Computed values

With r²SCAN+rVV10, we obtain for the ligand transfer F* + AlCl(CH3)2 → Cl* + AlF(CH3)2, which hands Cl to a top Al atom (originally bonded to 4 F and 2 O) on glassy AlOF (1.39 nm² supercell) (remark: this method missed its lab check on barriers; a higher saddle may lie on the way; a lower path may exist; one site of one small amorphous model; the barrier may be largely the molecule's release from another site; the starting site has a lower form) an activation barrier relative to the adsorbed state of 1.73 eV, a relative energy of the transition state, with the separated reactants as zero of 0.01 eV, a backward barrier from the adsorbed product state of 2.00 eV and an overall barrier height with desorption, max(E_j − E_i) for state j after state i of 2.23 eV.

With optB88-vdW//r²SCAN+rVV10, we obtain for the reaction BuSH → SBu* + H* (by S-H scission, opening one of the surface's Si-Si bonds; BuSH = butanethiol) on Cl-passivated Si(100)-2×1 with each dimer atom bonded to one Cl (surface cell area 1.18 nm²) (remark: r2SCAN+rVV10 missed its lab check on barriers) an activation energy from the adsorbed state of 1.49 eV and a transition-state level, with the zero of energy at the separated reactants of 1.02 eV.

Calculations on the reaction HfCl4 → HfCl3* + Cl* on Ru (0001), bare (surface cell area 1.01 nm²) with optB88-vdW//r²SCAN+rVV10 (remark: r2SCAN+rVV10 missed its lab check on barriers; the saddle may be that of another motion) yield an activation energy from the adsorbed state of 0.13 eV and a transition-state level, with the zero of energy at the separated reactants of -2.24 eV.

With rev-vdW-DF2//r²SCAN+rVV10, we obtain for the etch step (*O)3Hf(OH) + HCl(g) → (*O)3HfCl + H2O(g) (HCl replacing OH; Hf in place of the reacting Si atom) on hydroxylated (101) face of α-cristobalite (SiO2) bearing 4.9 Q³ silanols per nm² (cell area 1.63 nm²) (remark: r2SCAN+rVV10 missed its lab check on barriers; a higher saddle may lie on the way; the saddle covers only a later part of the step) a barrier height above the first point on the reaction path of 0.55 eV, a transition-state energy minus the sum of the isolated reactant energies of -0.81 eV and an overall barrier height (greatest energy of any state above any preceding one, desorption steps included) of 1.02 eV.

Calculations on the reaction C4H12NOSi* + H* → C4H13NOSi at a full inhibitor layer of bis(dimethylamino)dimethylsilane (bound by SiMe2(NMe2)2 + H* → SiC4H12N* + C2H7N; 1.7 per nm²) on OH-terminated amorphous HfO2 (6.7 OH nm⁻²) (surface cell area 1.19 nm²) with ωB97M-V//r²SCAN+rVV10 (remark: r2SCAN+rVV10 missed its lab check on layers' densities and losses; one patch of a glass that a learned potential made) yield an activation barrier of 0.95 eV, a ΔE_rxn (adsorbed products) of 0.86 eV, a ΔE_rxn (separated products) of 2.68 eV and an energy required to desorb the gaseous product of 1.82 eV.

Calculations on the reaction Mo(NtBu)2(NMe2)2 → Mo(NtBu)2(NMe2)* + NMe2* (Mo(NtBu)2(NMe2)2 = bis(tert-butylimido)bis(dimethylamido)molybdenum) on bare Cu(111) (1.48 nm² cell) with optB88-vdW//r²SCAN+rVV10 (remark: r2SCAN+rVV10 missed its lab check on barriers) yield an activation energy from the adsorbed state of 0.78 eV and a transition-state level, with the zero of energy at the separated reactants of -0.65 eV.

Calculations on the reaction F* + H* → HF(g) (recombinative desorption) at the two atoms of one dimer (Ge-F and Ge-H) on otherwise H-covered Si(001)-2×1 (2.36 nm² cell) with ωB97M-V//r²SCAN+rVV10 with a CCSD(T) cluster correction (remark: r2SCAN+rVV10 missed its lab check on barriers) yield an activation energy of 2.03 eV, a backward barrier from the adsorbed products of 0.47 eV and an overall kinetic barrier for reaction and desorption (largest cumulative climb between any state and a later one) of 2.03 eV.

With r²SCAN+rVV10, we obtain for the reaction C6H15OSi* + H* → C6H16OSi at a full inhibitor layer of butyl(dimethylamino)dimethylsilane (bound by SiMe2(nBu)(NMe2) + H* → SiC6H15* + C2H7N; 2.7 per nm²) on OH-terminated amorphous Al2O3 (7.2 OH nm⁻²) (surface cell area 1.11 nm²) (remark: this method missed its lab check on layers' densities and losses; one patch of a glass that a learned potential made; the slab has a lower form) an activation barrier of 0.44 eV, a ΔE_rxn (adsorbed products) of 0.30 eV, a ΔE_rxn (separated products) of 1.52 eV and an energy required to desorb the gaseous product of 1.22 eV.

With RPBE//r²SCAN+rVV10, we obtain for the reaction In (adatom) + Ga (top layer) → In (top layer) + Ga (adatom) (an adatom's exchange into the top layer) on adsorbate-free GaSb(110) (1.58 nm² supercell) (remark: not checked against measurements) an activation energy of 0.92 eV and an energy barrier of the reverse step of 0.59 eV.

With optB88-vdW//r²SCAN+rVV10, we obtain for the reaction Ru(tmm)(CO)3 → Ru(tmm)(CO)2* + CO* (Ru(tmm)(CO)3 = tricarbonyl(trimethylenemethane)ruthenium) on Ir (111), bare (surface cell area 1.02 nm²) (remark: r2SCAN+rVV10 missed its lab check on barriers; the adsorbed molecule has a nearly broken bond) an activation energy from the adsorbed state of 0.49 eV.

Calculations on the reaction Si-N + NH3 → Si-NH2 + H-N of one molecule with one Si-N bond in Si4O5N2 glass (representative scissile bond of 1.71 Å, attacked Si center 4-fold coordinated by N, departing N 3-fold by Si, angled 113° and 129° from that bond) with PBE0-D3(BJ) on r²SCAN+rVV10 geometries (remark: barely checked against measurements; a learned potential made the glass; other bonds change too; probably about 0.2 eV too low, to judge by coupled cluster on molecules; includes the molecule's move from another atom, where it may react more easily; the attacked bond doesn't fully break) yield an activation barrier ΔE‡ referenced to the molecule's most stable precursor state at the bond of 1.28 eV.

Calculations on the reaction Ge-H* + Hf(NMe2)4 → Ge-Hf(NMe2)3* + HNMe2 (ligand exchange on a hydrogen-ended surface) on Ge(111) with each top-layer Ge atom bearing one H (1.25 nm² supercell) with rev-vdW-DF2//r²SCAN+rVV10 (remark: not checked against measurements) yield an activation barrier relative to the adsorbed state of 0.28 eV, a ΔE‡ measured from the infinitely separated reactants of -0.24 eV, a backward barrier from the adsorbed products of 0.55 eV and an overall kinetic barrier for reaction and desorption (largest cumulative climb between any state and a later one) of 0.37 eV.

With RPBE//r²SCAN+rVV10, we obtain for the etch step CHF3(g) → CHF2 (on 1 O) + F (on 2 Zn) (CHF3 breaking its C-F bond) on bare (10-10) surface of wurtzite ZnO (cell area 1.34 nm²) (remark: not checked against measurements; a lower path may exist) an activation barrier relative to the adsorbed reactants of 2.04 eV, a transition-state energy minus the sum of the isolated reactant energies of 2.12 eV, an E_a (reverse) of 2.47 eV and an overall activation barrier ΔE‡ (largest uphill difference between any state and a subsequent one) of 2.12 eV.

Calculations on the reaction Hf(NEtMe)4 → Hf(NEtMe)3* + NEtMe* (Hf(NEtMe)4 = tetrakis(ethylmethylamido)hafnium) on W (110), bare (surface cell area 1.13 nm²) with rev-vdW-DF2//r²SCAN+rVV10 (remark: r2SCAN+rVV10 missed its lab check on barriers; crowded by its periodic images) yield an activation energy from the adsorbed state of 0.53 eV and a transition-state level, with the zero of energy at the separated reactants of -2.70 eV.

Calculations on the etch step *Ag + *Br → AgBr(g) (the Ag is an adatom, and takes Br from the terrace) on Ag(111) with 0.9×10¹⁴ Br/cm² on its terrace (1.15 nm² supercell) with RPBE//r²SCAN+rVV10 (remark: not checked against measurements; the saddle may be that of another motion) yield an activation energy of 0.04 eV, a backward barrier from the adsorbed product state of 0.04 eV and an overall barrier height with desorption, max(E_j − E_i) for state j after state i of 1.11 eV.

Calculations on the reaction Ru(tmm)(CO)3 → Ru(tmm)(CO)2* + CO (Ru(tmm)(CO)3 = tricarbonyl(trimethylenemethane)ruthenium) on amorphous WO3 with 4.1 OH/nm² (model of the native oxide on W) (surface cell area 1.46 nm²) with HSE06-D3(BJ)//r²SCAN+rVV10 (remark: r2SCAN+rVV10 missed its lab check on barriers; one patch of a glass that a learned potential made) yield an activation energy from the adsorbed state of 1.69 eV and a transition-state level, with the zero of energy at the separated reactants of 1.05 eV.

Calculations on the reaction AlCH3(g) + NH2* → NH(AlH(CH3))* (insertion in a surface bond) at a surface Ga atom on H-precovered GaN(0001), reaction site excepted (H coverage of 3/4 monolayer, adjacent Ga-H group, surface supercell of 1.05 nm²) with ωB97M-V//r²SCAN+rVV10 (remark: not checked against measurements; a higher saddle may lie on the way; the surface rearranged as it relaxed) yield an activation barrier relative to the adsorbed state of 2.34 eV, a ΔE‡ measured from the infinitely separated reactants of -1.27 eV and an energy barrier of the reverse step of 1.97 eV.

Calculations on the reaction benzotriazole → C6H4N3* + H* (by N-H scission, opening one of the surface's Si-N bonds) on a-Si3N4 with 4.3 NH2/nm² and 4.3 NH/nm² (surface cell area 1.16 nm²) with rev-vdW-DF2//r²SCAN+rVV10 (remark: r2SCAN+rVV10 missed its lab check on barriers; its edge-sharing tetrahedra may be unusually reactive; one patch of a glass that a learned potential made; the slab has a lower form) yield an activation energy from the adsorbed state of 0.45 eV and a transition-state level, with the zero of energy at the separated reactants of -0.58 eV.

With RPBE//r²SCAN+rVV10, we obtain for the ligand transfer F* + Sn(acac)2 → acac* + SnF(acac), which hands acac to a top Al atom (originally bonded to 5 F) on alpha-AlF3(11-20) (1.39 nm² supercell) (remark: r2SCAN+rVV10 missed its lab check on barriers; a higher saddle may lie on the way; a lower path may exist; the saddle may be that of another motion) an activation barrier relative to the adsorbed state of 0.77 eV, a relative energy of the transition state, with the separated reactants as zero of 0.61 eV and an activation energy of the reverse reaction, measured from an intermediate of 0.70 eV.

Calculations on the reaction O-H* + Hf(MeCp)2Me2 → O-Hf(MeCp)2Me* + CH4 (Hf(MeCp)2Me2 = dimethylbis(methylcyclopentadienyl)hafnium) on amorphous TiO2 with 4.1 OH per nm² (1.46 nm² cell) with rev-vdW-DF2//r²SCAN+rVV10 (remark: r2SCAN+rVV10 missed its lab check on barriers; one patch of a glass that a learned potential made) yield an activation energy from the adsorbed state of 0.28 eV and a transition-state level, with the zero of energy at the separated reactants of -0.77 eV.

Calculations on the reaction N2(g) → N2* (addition to dangling bonds; one N atom bonds to each site) at two neighbouring top atoms (bare Si and bare Si) on otherwise H-covered 4H-SiC(0001) (0.98 nm² cell) with r²SCAN+rVV10 (remark: this method missed its lab check on barriers; a spin crossing wasn't calculated; its electronic state is in doubt) yield an activation barrier relative to the adsorbed state of 0.13 eV, a ΔE‡ measured from the infinitely separated reactants of 0.01 eV, an energy barrier of the reverse step of 0.64 eV and an E_a,overall (largest energy increase from any state to a later one) of 0.13 eV.